Calculated properties

r²SCAN gives tetragonal Pd$_{12}$Sn$_3$Te (palladium tin telluride) (space group P4/mmm, tetragonal) an E$_{form}$ of -0.41 eV per atom.
r²SCAN gives monoclinic La$_2$Pt$_3$Al$_9$ intermetallic (space group C2/c, monoclinic) an E$_{form}$ of -0.88 eV per atom.